Simulation summary

Formula	Symmetry	System	Functional	Remark	Calculated bandgap [eV]
CaAl4As4Se	R3m	-	B3PW91	-	2.33
ordered In<sub>0.75</sub>Al<sub>0.25</sub>As	Pmm2	-	r2SCAN+SOC	-	0.52
KCaBr<sub>3</sub>	Cmcm	-	DD-r2SCANH	-	7.37
TiTaWRu	P4mm	-	optB88-vdW	-	0.00
HfTiAuCu	P4mm	-	optB88-vdW	-	0.00
NaGaSe<sub>2</sub>	I-42d	-	B3LYP	doubtful: it relaxed to a cell whose proportions differ from the given one's by over 8%	2.96
Rb<sub>2</sub>CuAgZn<sub>2</sub>Se<sub>4</sub>	C2/m	-2.4% uniaxial deformation along [100], cell otherwise fixed	DD-r2SCANH	-	3.32
Si3CO8	C2	-	TM	-	5.96